Simulation summary

Ca:HfO₂ in the antipolar Pbca phase, 6.25 cation% Ca, with compensating V_O on 3.12% of O sites (polar-phase (001) in-plane lattice, ε_∥ = -2%, this phase in its lowest-energy epitaxial orientation, single quasirandom Hf₃₀Ca₂O₆₂ supercell) was studied in PBEsol (remark: not checked against measurements), where its ΔE vs. polar Pca21 film equals -47.6 meV per formula unit.
Within PBEsol, interstitial O at the coincidence interface of tetragonal MoSi2(110) with β-Si3N4(0001) (0.53 nm² of interface per solute atom, surface cell ratio 3:1, relative rotation 29.9°, residual Si₃N₄ strain 3.1% / 2.8%) (remark: the same calculation in r2SCAN missed its lab check; an idealized interface, with no sites tried inside the Si3N4; the fracture surfaces are metastable; holds only for this coverage, as the guest rebuilds the face; includes a transfer of charge that parted faces wouldn't have) is found to have a Rice-Wang change in work of separation per solute atom, solute on the Si₃N₄ fracture surface (negative if embrittling) of 1.24 eV.
A Ga atom (neighbours O at 1.80, 1.88 and 1.92 Å; H at 1.63 Å; nearest metal In at 2.97 Å; 1.63 Å from the defect) at interstitial H (charge -1; as H on metal; nearest metals Ga at 1.6 Å, In at 2.0 Å, Zn at 3.0 Å, Ga at 3.1 Å and In at 3.5 Å) in amorphous multicomponent oxide with In, Ga and Zn cations in a mole ratio of 2:3:1 was studied in HSE06 on r²SCAN geometries (remark: such values missed their lab check; a learned potential made the glass; usually not the lowest form at this charge; includes a lasting rearrangement of the glass), where its C_Q(⁷¹Ga) equals 24.5 MHz and its electric field gradient asymmetry parameter equals 0.79.
The reaction Zr-O-H* + SiH3(NiPr2) → Zr-O-SiH3* + HNiPr2 (next cycle's ligand exchange; following O-H* + ZrCl4 → O-ZrCl3* + HCl and then O-ZrCl3* + H2O → O-ZrCl2(OH)* + HCl and then O-ZrCl2(OH)* + H2O → O-ZrCl(OH)2* + HCl and then O-ZrCl(OH)2* + H2O → O-Zr(OH)3* + HCl; the grafted Zr is bonded to one O and one OH of the surface) on OH-terminated α-cristobalite SiO₂(101) with 4.9 OH nm⁻² as single silanols (1.63 nm² supercell) was studied in transition-state theory on r²SCAN+rVV10 (remark: this method missed its lab check on barriers; a higher saddle may lie on the way; the products lie above the transition state), where its log k (k in s⁻¹) for crossing the barrier from an intermediate, 100 °C equals 7.7, its log k (k in s⁻¹) for crossing the barrier from an intermediate, 200 °C equals 8.5, its log k (k in s⁻¹) for crossing the barrier from an intermediate, 300 °C equals 9.0 and its log k (k in s⁻¹) for crossing the barrier from an intermediate, 400 °C equals 9.3.
Randomly distributed F_Si substitutional defects in titanium silicide TiSi₂ (Fddd) (18% of Si sites, equivalent to 11.9 per 100 total lattice sites) was studied in PBEsol (remark: the lattice partly rebuilt itself on relaxing), where its typical F–F nearest-neighbor distance equals 2.48 angstrom, its typical interatomic distance from fluorine to the closest titanium atom equals 2.01 angstrom, its typical interatomic distance from fluorine to the closest silicon atom equals 2.66 angstrom, its typical Ti–Ti nearest-neighbor distance equals 3.05 angstrom, its typical interatomic distance from titanium to the closest silicon atom equals 2.54 angstrom and its typical Si–Si nearest-neighbor distance equals 2.47 angstrom.
polar orthorhombic Hf₀.₅Zr₀.₅O₂ (space group 29) with cation-site Sr at 6.25% and compensating O vacancies on 3.12% of the O sublattice ((111)-oriented film at 0% biaxial strain, single Hf₁₅Zr₁₅Sr₂O₆₂ special quasirandom structure, lowest unconstrained polarization-switching path found for 32 formula units) was studied in r²SCAN+rVV10, where its cell volume per cation at the saddle point equals 33.84 Å³ and its theoretical E_gap (at the transition state) equals 4.21 eV.
the elementary step MoO₂F₂* → MoO₂F* + F* on Al-covered Mo(110) with 14.3 preadsorbed Al atoms per nm² (surface cell area 1.12 nm²) was studied in rev-vdW-DF2 (remark: this method missed its lab check on clean surfaces' barriers), where its apparent activation barrier, referenced to the gas-phase reactant equals -3.24 eV and its transition-state energy relative to that on the clean surface, both referenced to the gas phase equals 0.36 eV.
Within r2SCAN, an O atom (bonded to 2 In and 2 Zn; 2.82 Å from the defect) at an O vacancy holding one H (charge -1; as H on metal; the missing O was bonded to 3 In; nearest metals In at 1.9 Å, In at 2.2 Å, In at 2.2 Å, Zn at 3.5 Å and Zn at 3.5 Å) in amorphous multicomponent oxide with In, Ga and Zn cations in a mole ratio of 3:1:2 (remark: such values missed their lab check; a learned potential made the glass; it may ionize in a larger cell; metals trap two of the electrons, and in HSE06 such forms are almost never as stable as charge +1; includes a lasting rearrangement of the glass) is found to have a ¹⁷O quadrupole coupling C_Q (eQV_zz/h) of 1.81 MHz and an electric field gradient asymmetry parameter of 0.73.
A gain peak (mostly the umbrella of CH3 bonded to Si) in the infrared difference spectrum (after less before, reacting groups only, field normal to the surface, 20 cm-1 line width) of the step SiMe3(NMe2) → SiMe3* + NMe2* on uncovered InAs(110) (cell area 1.6 nm²) was studied in r²SCAN+rVV10 (remark: the product may have lower forms), where its harmonic frequency ω equals 1255 cm-1.
Within HSE06 (relaxed in HSE06), missing oxygen atom in amorphous In-Zn oxide with an In-to-Zn atomic ratio of 1:3 (N = 153 atoms, sample 2, E_F − E_CBM = 0, with respect to ½O₂) (remark: a learned potential made the glass; not checked against measurements; corrected for the glass's own relaxation) is found to have an E_f at the most stable site (q = +2) of 1.61 eV.
The recoil ejection of W from the surface of clean W(110) surface after addition of 3.5 H/nm² (single MD trajectory, 11.21 eV outward normal recoil of W (10 W-W, 1 W-H surface bonds, depth 1.06 Å below the top atom), cell area 0.85 nm², 0 K) was studied in r²SCAN molecular dynamics, where its height gained by the tungsten atom after 162.07 fs equals 3.51 angstrom, its height gained by the tungsten atom after 209.6 fs equals 4.01 angstrom and its height gained by the tungsten atom after 264.87 fs equals 4.51 angstrom.
Within r²SCAN+rVV10, the ligand transfer O* + BF3 → O-BF2* + F*, which hands F to a top Zr atom (originally bonded to 6 O) on adsorbate-free m-ZrO₂(1̄11) (1.33 nm² surface cell) (remark: the saddle covers only a later part of the step) is found to have a ZPE(TS) − ZPE(adsorbed state) of -0.02 eV and a change in zero-point energy from the separated reactants to the transition state of 0.03 eV.
Within HSE06 on r²SCAN geometries, an O atom (bonded to 3 In and 1 Ga; 2.73 Å from the defect) at an O vacancy (charge +2; the missing O was bonded to 4 In; nearest metals In at 2.0 Å, In at 2.3 Å, In at 2.5 Å, In at 2.6 Å and In at 3.1 Å) in amorphous multicomponent oxide with In, Ga and Zn cations in a mole ratio of 4:1:1 (remark: such values missed their lab check; a learned potential made the glass; includes a lasting rearrangement of the glass) is found to have a ¹⁷O quadrupole coupling C_Q (eQV_zz/h) of 4.05 MHz.
the aqueous cleavage of the Si-C bond of Si(OH)F2-CH3 (a cluster model of a low-k organosilicate) by water (helped by NH3) (3 further explicit waters, etchant at 1 mol/L, associative path) was studied in LC-ωPBE-D3(BJ)/SMD//B3LYP-D4 (remark: this method missed its lab check; the change with temperature is unreliable), where its log10 k (Eyring, per bond, k in s⁻¹, 80 °C, 1 M etchant) equals -10.5.
Within HSE06 ΔSCF, a Hf atom (bonded to 6 O at 2.02 to 2.31 Å; 2.2 Å from the defect's centre; 1.3 Å into the amorphous HfO2 from the SiO2/HfO2 interface nearest the channel's upper face) at an O vacancy (charge +2; 0.1 Å into the amorphous HfO2 from the SiO2/HfO2 interface nearest the channel's upper face) in a stack of HfO₂/SiO₂ gate stack on Si(001) (remark: atoms' shifts narrowly missed their lab check; one small model of the interface; includes a wider rearrangement of the stack; atoms move off their sites; a final state kept from drawing electrons into an empty level; the frozen core made Hf's shifts 21% too large in test molecules) is found to have a ΔE_B(Hf 4f) referenced to the average line position inside the a-HfO₂ layer without the defect of 0.37 eV.
Within transition-state theory with Eckart tunneling on ωB97M-V//ωB97X-D3(BJ), the vapor-phase protolysis RuOF₄ + HN(CH₃)₂ -> RuO(N(CH₃)₂)F₃ + HF (remark: this method missed its lab check on rates; overstated, as the saddle lies below the reactants) is found to have a high-pressure-limit log₁₀(reaction efficiency per collision) at 100 °C of 0.0, a high-pressure-limit log₁₀(reaction efficiency per collision) at 200 °C of -0.1, a high-pressure-limit log₁₀(reaction efficiency per collision) at 300 °C of -0.5 and a high-pressure-limit log₁₀(reaction efficiency per collision) at 400 °C of -1.1.
a CoAl(001)/PbTiO₃(001)/CoAl(001) capacitor (P4mm film, Co-terminated electrodes) under short-circuit boundary conditions (16 cation planes thick, ending in TiO2 below and PbO above, CsCl-type CoAl strained to fit the film, abrupt single-domain model, at the bottom electrode) was studied in spin-polarized r²SCAN+rVV10 on geometries relaxed without spin (remark: the same calculation in r2SCAN+rVV10 missed its lab check; carriers spilled into the film in r2SCAN+rVV10, so barriers and fields reflect a pinned band edge, not the interface; sensitive to spin; includes any change in the interface's bonding), where its change in the interfacial barrier E_C − E_F on ferroelectric switching (P away from minus toward the electrode) equals 1.12 eV.
one Cd atom on free-standing pristine monolayer 1T-TiS2 was studied in RPBE on r²SCAN+rVV10 geometries (remark: not checked against measurements), where its energy barrier for passing through the monolayer from the landing site equals 3.13 eV.
Na-doped m-ZrO₂ (P21/c), 6.25 cat% Na, with 4.69% compensating O vacancies (relaxed lattice parameters and positions (zero stress), one Zr₃₀Na₂O₆₁ SQS, no configurational averaging) was studied in PBEsol (remark: not checked against measurements), where its shortest axis of the pseudocubic unit cell equals 5.143 angstrom, its second-longest pseudocubic lattice parameter equals 5.202 angstrom and its length of the longest pseudocubic cell edge equals 5.316 angstrom.
Within LAK on r²SCAN geometries, InGaZnO4 (R3m) with W on 4% of the Zn sites (4.9×10²⁰ cm⁻³) (crystal with Ga and Zn in separate layers, periodic array of neutral dopants, at the undoped r2SCAN lattice, site symmetry 3m, no spin-orbit coupling) (remark: the same calculation in HSE06 missed its lab check) is found to have a BM shift (undoped host, RBA, same electron density n) of 1.119 eV, a m*_opt (undoped host, rigid bands, same electron concentration) of 0.417 mₑ and an unscreened plasmon energy of the undoped host at matched electron density in the rigid-band approximation (RBA) of 1.80 eV.
The recoil ejection of H2S from the surface of one-layer MoS₂ bearing 8.6 added H atoms per nm² (H₂S launched as a whole with 0.1942 eV along the outward normal, its S having 1 bond to surface Mo and lying 0.66 Å below the outermost atom, 1.40 nm² surface cell, T = 0 K, single trajectory) was studied in r²SCAN molecular dynamics, where its maximum atomic displacement in the slab as the H₂S clears the surface equals 1.49 angstrom.
Ru(dmpd)2(ads) → Ru(CH₃C(CH)CHC(CH₂)CH₃)(dmpd)(ads) + H(ads) on Ru(0001) bearing 3.8 NH per square nanometre (1.59 nm² cell, dmpd: 2,4-dimethylpentadienyl) was studied in RPBE//rev-vdW-DF2, where its transition-state energy relative to that on the clean surface, both referenced to the gas phase equals 0.78 eV.
Within HSE06 on r²SCAN geometries, an O atom (bonded to 1 In and 2 Ga; 2.93 Å from the defect) at an O vacancy (charge 0; the missing O was bonded to 1 In and 2 Ga; nearest metals Ga at 1.5 Å, Ga at 1.7 Å, In at 2.7 Å, Ga at 3.3 Å and Zn at 3.6 Å) in amorphous In-Ga-Zn oxide (In:Ga:Zn = 3:2:1) (remark: such values missed their lab check; a learned potential made the glass) is found to have a ¹⁷O quadrupole coupling C_Q (eQV_zz/h) of 6.23 MHz.
Within PW6B95-D3(BJ)//ωB97X-D3(BJ), the gas-phase silylation InF3 + SiHCl3 → In(SiCl3)F2 + HF (remark: not checked against measurements) is found to have an enthalpy change from reactants to products at 298 K of -7.3 kJ/mol.